Q: What does DFT (PBEsol) give for a (203) slab of cobalt beryllium boride (Co4Be3B) [P4/mmm]?
A: The specific surface energy is 3.19 J/m^2.

Task: estimate the r2SCAN meta-GGA result for a (001) slab of bismuth gold oxide (BiAuO2) [P21/m].
Answer: specific surface energy 0.22 J/m^2

Task: estimate the r2SCAN meta-GGA result for intermetallic CaCu6In6(100) [Immm].
Answer: specific surface energy 0.93 J/m^2

Task: estimate the r2SCAN meta-GGA result for a (001) slab of sodium sulfide (NaS2) [I-42d].
Answer: specific surface energy 0.28 J/m^2

Task: estimate the r2SCAN+rVV10 result for the (102) surface of CuCd2InS4 [I-42m].
Answer: specific surface energy 0.64 J/m^2

Task: estimate the r2SCAN+rVV10 result for a (010) slab of calcium thorium phosphide (CaTh3P4) [Cmmm].
Answer: specific surface energy 1.01 J/m^2

Task: estimate the r2SCAN meta-GGA result for AgBTe2(102) [I-42d].
Answer: specific surface energy 0.27 J/m^2

Task: estimate the r2SCAN meta-GGA result for intermetallic Li2SrAg2(101) [I4/mmm].
Answer: specific surface energy 0.64 J/m^2

Task: estimate the r2SCAN meta-GGA result for a (210) slab of hafnium manganese silicide (HfMnSi) [Pnma].
Answer: specific surface energy 1.98 J/m^2

Task: estimate the r2SCAN meta-GGA result for NaCrP2S6(100) [P21/c].
Answer: specific surface energy 0.06 J/m^2

Q: What does r2SCAN meta-GGA give for the (213) surface of Tl2SeBr4 [I4/mmm]?
A: The specific surface energy is 0.10 J/m^2.

Task: estimate the r2SCAN+rVV10 result for intermetallic BaPb2Bi2(105) [I4/mmm].
Answer: specific surface energy 0.41 J/m^2

Task: estimate the r2SCAN+rVV10 result for a (310) slab of barium bismuth oxide (Ba5Bi2O2) [Ima2].
Answer: specific surface energy 0.60 J/m^2

Q: What does r2SCAN meta-GGA give for intermetallic GaSn2Bi(11-20) [R3m]?
A: The specific surface energy is 0.55 J/m^2.

Q: What does r2SCAN meta-GGA give for a (131) slab of holmium cobalt silicide (HoCoSi2) [Cmcm] (spin polarisation off)?
A: The specific surface energy is 1.55 J/m^2.

Task: estimate the r2SCAN meta-GGA result for AgBiOSe(100) [P4/nmm].
Answer: specific surface energy 0.51 J/m^2

Q: What does r2SCAN+rVV10 give for ScAsS(001) [P4/nmm]?
A: The specific surface energy is 0.77 J/m^2.

Q: What does r2SCAN meta-GGA give for a (21-31) slab of bismuth zirconium oxide (Bi6ZrO12) [R-3] (remark: perhaps lowered by a distortion)?
A: The specific surface energy is 0.30 J/m^2.

Task: estimate the r2SCAN+rVV10 result for ordered AgGaTe0.5Se1.5(101) [C2].
Answer: specific surface energy 0.47 J/m^2

Q: What does r2SCAN meta-GGA give for K2Sb4O11(31-1) [C2/m]?
A: The specific surface energy is 0.90 J/m^2.

Task: estimate the r2SCAN meta-GGA result for a (010) slab of manganese iron boride (MnFeB) [C2/m].
Answer: specific surface energy 2.68 J/m^2

Task: estimate the r2SCAN meta-GGA result for a (010) slab of copper cadmium indium sulfide (CuCd3InS5) [P1].
Answer: specific surface energy 0.42 J/m^2

Q: What does r2SCAN meta-GGA give for a (100) slab of scandium niobium oxide (ScNb2O6) [P42/mnm]?
A: The specific surface energy is 0.85 J/m^2.

Task: estimate the r2SCAN meta-GGA result for the (021) surface of ScHf3 [Cmcm].
Answer: specific surface energy 1.98 J/m^2